First-principles data

According to rev-vdW-DF2, Co(CO)2 adsorbed on Al/Co-terminated CoAl(110) has a Co-O bond length within the adsorbate of 1.96 Å.